[HSE06 on r2SCAN geometries] low-density amorphous InGaZnO₄ (5.24 g/cm³), O atom (bonded to 2 In, 1 Ga and 1 Zn; 2.90 Å from the defect) at an O vacancy holding two H (charge 0; as two H on metals; the missing O was bonded to 2 Ga and 2 Zn; nearest metals Ga at 1.8 Å, Zn at 2.1 Å, Ga at 2.7 Å, Zn at 2.7 Å and Zn at 3.6 Å) (remark: such values missed their lab check; a learned potential made the glass; includes a lasting rearrangement of the glass): ¹⁷O quadrupolar coupling constant C_Q = -2.51 MHz
[RPBE//rev-vdW-DF2] reaction Ni(cyclo[CCHCHCHCH])(NO)* → Ni(NO)* + cyclo[CCHCHCHCH]* on Ni/Si-terminated NiSi(111): E_TS − E_IS, with the adsorbed reactant as initial state = 0.72 eV
[r²SCAN] amorphous In-Zn-O with In:Zn = 5:1, In atom (bonded to 5 O and 1 H; to 6 O without the defect; 1.95 Å from the defect) at an O vacancy holding two H (charge +2; as one H on metal and a hydroxyl; the missing O was bonded to 4 In and 1 Zn; nearest metals Zn at 2.0 Å, In at 2.3 Å, In at 2.6 Å, In at 2.7 Å and In at 2.8 Å) (remark: such values missed their lab check, which had only other elements; a learned potential made the glass): nuclear quadrupole interaction constant C_Q(¹¹⁵In) = -105 MHz, quadrupolar asymmetry parameter η_Q = 0.64
[ωB97M-V//r2SCAN+rVV10 with a CCSD(T) cluster correction] Si(100)-(2×1) with mixed OH/H termination, one OH and one H on every dimer, all OH on a common side of the row, etch step (*Si)2(*SiH)Si(OH) + HCl(g) → (*Si)2(*SiH)SiCl + H2O(g) (HCl replacing OH), 1.18 nm² cell (remark: r2SCAN+rVV10 missed its lab check on barriers): barrier height measured from the adsorbed state = 0.65 eV, transition-state energy relative to the separated reactants = 0.23 eV, activation energy of the reverse reaction, measured from the adsorbed products = 0.89 eV